With r2SCAN, we obtain for tetragonal IrAu4Zn5 [P4mm] a G-modulus of 29 GPa and a Young modulus of 82 GPa.
Calculations on monoclinic Cs2CuO3 [C2/m] with r2SCAN yield an enthalpy of formation of -0.9 eV per atom.